crystal	system	functional	net atomic charge of Au from Bader analysis [e]	Hirshfeld magnetic moment of Au [Bohr magnetons]	N↑ − N↓ [Bohr magnetons]	distance of closest approach between Au and Se atoms [Å]
Au on free-standing pristine 1L 1H-WSe₂ under +6% biaxial strain (tensile)	where it lands	r²SCAN+rVV10	-0.08	0.52	1	2.78